Crystal & Space group & Theory & Mean atoms-in-molecules (AIM) charge on Ra [e] & Mean atoms-in-molecules (AIM) charge on Sc [e] & Mean atoms-in-molecules (AIM) charge on Re [e] & Mean atoms-in-molecules (AIM) charge on O [e] \\
\hline
cubic Ra$_{2}$ScReO$_{6}$ & #225 & DFT-r2SCAN & 1.61 & 2.06 & 2.51 & -1.30 \\